Simulation summary

Calculations on cubic AuHfNi4 (F-43m, No. 216) with BLYP yield a DOS near EF (about ±0.2 eV) of 0.690 states/eV per atom.
Calculations on hexagonal In3Ni2Zr (P6/mmm, No. 191) with HSE06 (remark: doubtful: it includes the strain energy of another functional's geometry) yield a ΔEf of -0.09 eV atom⁻¹.
Calculations on tetragonal AuV8 (I4/mmm, No. 139) (+2% biaxial strain in the (001) plane) with PBEsol (remark: without LO-TO splitting) yield a maximum zone-center phonon frequency (no LO-TO splitting) of 330 cm-1.
Calculations on GdLiO2 (R-3m) with SevenNet-0 (machine-learned potential) (remark: without LO-TO splitting) yield a maximum zone-center phonon frequency (no LO-TO splitting) of 786 cm-1.